Simulation summary

compound, space group, system, theory, remark, result, measured
rhombohedral Pd2S3, R-3m, -, PBEsol+DMFT, -, largest lasting moment of a d shell in the paramagnet 0.074 μB; largest instantaneous moment of a d shell 0.974 μB; mass enhancement of the quasiparticles 1.074, -
rhombohedral Cd3Mg2SSe4, R3m, -, HSE06, -, calculated smallest direct gap 1.990 eV, -
monoclinic C7H3F2N, P21/m, under 2 GPa pressure, mBJ, doubtful, mean electron mass 2.87 m_e, -
orthorhombic Y2Pt3Pd3, Pmmm, "(001)-plane biaxial strain: +3%, cell clamped out of plane", rMS-RPBEl, -, "density of states within about 0.2 eV of the Fermi level 0.785 states/eV per atom; energy relative to the unstrained cell 30.03 meV/atom; mean in-plane stress, positive in tension 8.600 GPa", -
AlB2-type TiB2, -, under +1.12% shear between [1-100] and [11-20], LDA, -, density of states within about 0.2 eV of the Fermi level 0.126 states/eV per atom; energy relative to the unstrained cell 1.018 meV/atom; shear stress 3.567 GPa, -
trigonal CoNiV2Sb4, P312, -, GAM, -, density of states within about 0.4 eV of the Fermi level 0.854 states/eV per atom; spin polarisation near the Fermi level 12.95 %; largest spin moment on one atom 2.248 μB, -
rhombohedral KNaBa2Br6, R3, -, r2SCAN, -, mean electron mass 0.39 m_e, -
monoclinic FeAlSi, C2/m, -, PBEsol+DMFT, -, largest lasting moment of a d shell in the paramagnet 0.364 μB; largest instantaneous moment of a d shell 1.674 μB; mass enhancement of the quasiparticles 1.464, -
orthorhombic Ba2PtCuAl4, Amm2, -, PBEsol, -, volume 23 Å³/atom, -
hexagonal MoWN4, P-6m2, "(11-20)-plane biaxial strain: +3%, cell clamped out of plane", PBEsol, -, "hole mass (harmonic mean over directions) 0.441 m_e; energy relative to the unstrained cell 48.51 meV/atom; mean in-plane stress, positive in tension 26.07 GPa", -
zinc blende HgSe, F-43m, under +3% shear between [001] and [110], PBEsol, -, energy relative to the unstrained cell 1.734 meV/atom; shear stress 0.661 GPa, -
zinc blende GaN, -, under uniaxial strain of -0.8% in the [110] direction, LDA, -, mean electron mass 0.16 m_e, "unstrained GaN (zincblende, F-43m): electron mass 0.15 m_e"
NiSi2, Fm-3m, "+1.5% biaxial strain in the (001) plane, other dimensions held", WC, -, lowest optical phonon at the zone centre (negative if imaginary) 292.5 cm⁻¹, -
trigonal Ga2TeS, P-3m1, "+1.6% strain along [1-100], no Poisson relaxation", HSE06+D3, -, mean distance to the nearest neighbour 2.468 Å; shortest distance from S to its first shell of neighbours 2.413 Å; longest distance from S to its first shell of neighbours 2.432 Å, -
rhombohedral Pt2CuAl4, R-3m, -, r2SCAN, -, volume 15 Å³/atom, -
orthorhombic MgIr2Si2, Pmmn, -, PBEsol, -, calculated band gap 0.0 eV, -
BaHTeI, P63mc, -, r2SCAN, -, mean electron mass 0.71 m_e, -
triclinic C2H6N10O2, P-1, "(001)-plane biaxial strain: +2%, cell clamped out of plane", HSE06+D3, -, "calculated smallest direct gap 4.723 eV; energy relative to the unstrained cell 0.738 meV/atom; mean in-plane stress, positive in tension 1.164 GPa", -
trigonal RaAs2O6, P-31m, -, PBEsol, -, energy of formation -1.8 eV/atom, -
triclinic C18H15IF3NO, P1, -, HSE06+D3(BJ), doubtful, mean electron mass 2.12 m_e, -
monoclinic LuInCl6, C2/m, -, vdW-DF-cx, doubtful: it includes the strain energy of another functional's geometry, energy relative to the C2/c order 4.171 meV/atom, -
monoclinic Au3Cu7, C2/m, under uniaxial strain of +1.2% in the [100] direction, r2SCAN, -, "density of states within about 0.2 eV of the Fermi level 0.274 states/eV per atom; energy relative to the unstrained cell 0.813 meV/atom; uniaxial stress, positive in tension 1.444 GPa", -
MgAl2O4 spinel, -, -, r2SCAN-L, "doubtful: the k-mesh, or the interpolation on it, may be too coarse", onset of strong absorption (10 per μm) 6.146 eV, -
orthorhombic Sr4Ni3P, Pmm2, -, MACE-MPA-0 (machine-learned potential), -, energy of formation -0.3 eV/atom, -
LaPb2, Cmmm, -, r2SCAN, -, density of states within about 0.2 eV of the Fermi level 0.494 states/eV per atom, -
orthorhombic La4CuAg5, Amm2, -, r2SCAN, -, bulk modulus 52 GPa, -
trigonal Fe2Ga2O5, P-3m1, -, rVV10, -, bulk modulus 104 GPa, -
rhombohedral PbCdSTe, R3m, -, HSE06, -, lattice constant a 4.251 Å; lattice constant c 41.52 Å; density 7.348 g/cm³; mean distance to the nearest neighbour 2.947 Å; shortest distance from Cd to its first shell of neighbours 2.809 Å; longest distance from Cd to its first shell of neighbours 3.046 Å, -
monoclinic Si2GeSn, P2/m, -, PET-OMat-S (machine-learned potential), -, volume 25 Å³/atom, -
monoclinic HfZrTi2Te8, P2/m, under uniaxial strain of -1.5% in the [100] direction, HSE06+D3(BJ), -, calculated band gap 0.0 eV, -
rhombohedral CaBi2HfO6, R3, -, HSE06, -, volume 15 Å³/atom, -
monoclinic Sc2CoSnGe, C2/m, -, PBEsol, -, energy of formation -0.7 eV/atom, -